When La3Ag2NiGa2Sn (Amm2) is calculated with SevenNet-l3i5 (machine-learned potential), the atomic volume is 24.1 Å³ per atom.

When the (11-20) surface of Y2AsSb (P63/mmc) (10.4 Å film) is calculated with GGA-PBEsol, the electron work function is 3.89 eV.

When a two-dimensional (2D) nanosheet of nickel dichloride (P6₃mc, No. 186) (2 layers) is calculated with TASK (remark: doubtful), the harmonic average of the effective mass of holes over crystal directions is 0.920 m0.

When VMnFeAl (F-43m, No. 216) is calculated with PET-OMat-S (machine-learned potential), the bulk modulus K is 185 GPa.

When a ThCr2Si2-type BaRh₂As₂(101) slab (I4/mmm, No. 139) (3.8 Å film) is calculated with r²SCAN, the electron work function is 4.32 eV.

When Pt₂SSe₂Te (P2₁, No. 4) is calculated with rVV10, the atomic volume is 24.7 Å³ per atom.

When Si substituting for Ga (SiGa) (site 3 of 4) in In₃Ga₅P₈ (Fmm2, No. 42) (20% Si) is calculated with HSE, the computed widest gap in the density of states around EF is 1.551 eV and the computed energy of the lowest unoccupied state relative to the highest occupied state is 0.000 eV.

When CaMgLa2 (P4mm) is calculated with MACE-MPA-0 (machine-learned potential), the GH is 17.96 GPa, the isotropic Young's modulus in the Voigt–Reuss–Hill (VRH) scheme is 43.54 GPa, the single-crystal elastic constant C11 is 48.17 GPa, the single-crystal elastic constant C12 is 9.05 GPa, the single-crystal elastic constant C13 is 19.63 GPa and the single-crystal elastic constant C33 is 34.35 GPa.

When a sheet of RhSbSe4 (C2/m) (1 layer) is calculated with HISS+SOC, the computed band gap is 1.44 eV.

When a Co₂Hf₃Ge₄(010) slab (C2/m, No. 12) (4.0 Å film) is calculated with HSEsol (remark: doubtful: it includes the strain energy of another functional's geometry), the surface energy is 1.81 J/m².

When a (101) film of CrAl4 (about 12 Å thick ({215} on the underlying tetragonal axes), with Au for the outermost Al) is calculated with rMS-RPBEl, the electron work function is 4.43 eV.

We ran DFT-LDA on Sc₅GeS₅ (C2/m, No. 12) and found that its DOS within ~0.4 eV of EF is 0.230 states/eV per atom.

When Al₅AsSb₄ (Imm2, No. 44) is calculated with HSE, the lattice parameter a is 4.295 Å, the cell length b is 21.48 Å, the c-axis lattice parameter is 6.061 Å, the ρ is 4.139 g/cm3, the mean nearest-neighbour (NN) spacing is 2.590 Å and the closest atom–atom distance is 2.481 Å.

We ran rMS-RPBEl on a Pd₃Cu(0001) slab (P6₃/mmc, No. 194) (8.9 Å film) and found that its electron work function is 4.88 eV.

We ran HISS on a Li₄SrAs₂(11-20) slab (R-3m, No. 166) (8.7 Å film) (remark: doubtful: it includes the strain energy of another functional's geometry) and found that its surface energy is 0.80 J/m².

We ran GGA-PBEsol on Ti₂Au (I4/mmm, No. 139) and found that its min. optical phonon freq. at Γ (imag. as negative) is 125.1 1/cm.

We ran HSE on a neutral Cu interstitial in Ga5AlAs2Sb4 (Pmm2) (24-atom cell) and found that its computed energy of the lowest unoccupied state relative to the highest occupied state is 0.000 eV.

We ran EAM (force field) on TiNi2CuAl2 (Amm2) and found that its atomic volume is 14.1 Å³ per atom.

When CsKPtTe₂ (Imm2, No. 44) is calculated with GGA-PBEsol (remark: doubtful), the electron band mass is 0.47 m0.

We ran MS0 on Sb₂TaVO₈ (Cm, No. 8) (remark: doubtful: the cell and its end members may not have kept one structure) and found that its E_mix (ref. SbVO₄ and SbTaO₄, both Cmc21) is 7.827 meV/atom.

When a two-dimensional (2D) nanosheet of AsNbO₄ (P-1, No. 2) (1 layer) is calculated with HISS+SOC, the ionization potential is 7.75 eV.

We ran HSE on Cd substituting for Mg in CaMgScIn (F-43m) (1 in 8) and found that its energy of substitution is -0.48 eV.

When a two-dimensional (2D) nanosheet of CuC₄N₂H₄Cl₂ (C2/m, No. 12) (1 layer) is calculated with r²SCAN+D3(BJ), the ionization potential is 5.87 eV.

When Cu substituting for Ag (CuAg) in Y₂RuAgC (P4/mmm, No. 123) (1 in 6) is calculated with r²SCAN, the energy of substitution is 0.44 eV.